Calculated properties

Within r2SCAN, Cu2ZnSnSeTe3 [Cm] is found to have an average distance from the Cu site to its 4 nearest neighbors of 2.534 Å.
Within r2SCAN, Cu2CdGeTe2Se2 [C2] is found to have an average distance from the Cu site to its 4 nearest neighbors of 2.494 Å.